First-principles data

According to DFT (r2SCAN), Nb4NiAs in P4/mcc has a mean Bader charge (Nb) of 0.62 e, a mean Bader charge (Ni) of -1.26 e and a mean Bader charge (As) of -1.21 e.
At the DFT (r2SCAN) level, MgRh3 in I4/mmm shows a mean Bader charge (Mg) of 1.61 e and a mean Bader charge (Rh) of -0.54 e.
At the r2SCAN+rVV10 level, CsTmMnTe3 in Cmcm shows a mean Bader charge (Cs) of 0.78 e, a mean Bader charge (Tm) of 1.80 e, a mean Bader charge (Mn) of 0.89 e and a mean Bader charge (Te) of -1.15 e.
According to DFT (r2SCAN), Pd5Cu2In in I4/mmm has a mean Bader charge (Pd) of -0.25 e, a mean Bader charge (Cu) of 0.23 e and a mean Bader charge (In) of 0.78 e.